PBEsol on HSE06 geometries predicts that Be_Si in 4H-SiC (4H polytype, charge 0, spin 1, on the hexagonal site of Si, about Cs symmetry, nucleus: Si with 4 C at 1.87 to 1.90 Å, 1.87 Å from the atom with the most spin, mean of 2 alike, the lower in isotropic coupling's size of 2 such) (remark: the isotropic part lacks core polarization) has a ²⁹Si a_iso of 5.12 MHz and an anisotropic ²⁹Si hyperfine constant b (A∥ = a + 2b) of -0.79 MHz.

PBEsol on HSE06 geometries gives Au on Si's site next to In on Si's site in diamond cubic Si in Fd-3m (charge -1, spin 1/2, about Cs symmetry, nucleus: Si with 3 Si at 2.32 to 2.36 Å and 1 Au at 2.38 Å, with the most spin, mean of 2 alike) (remark: the isotropic part lacks core polarization) a ²⁹Si a_iso of -66.8 MHz and an anisotropic ²⁹Si hyperfine constant b (A∥ = a + 2b) of -16.7 MHz.